Computed values

A surface Cu atom (bonded to 9 Cu, and to Br of the adsorbate; level with the adsorbate-free surface's top heavy atom; one of 3 alike) beside reacted BrF3 (split into Br (on Cu) and 3 × F (on Cu)) on bare Cu(111) surface (coverage 1.14 per nm²) was studied in r2SCAN ΔSCF on r2SCAN+rVV10 geometries (remark: its lab check passed, but had no case like this; other products may be lower), where its BE(Cu 2p3/2) relative to the Fermi edge with single-line experimental calibration equals 932.63 eV, its Cu 2p3/2 chemical shift referenced to the substrate's own Cu 2p3/2 line equals -0.17 eV, its Cu 2p3/2 BE shift from the substrate line (initial-state part only) equals -0.30 eV and its final-state term of ΔE_B(Cu 2p3/2) relative to the substrate peak equals 0.13 eV.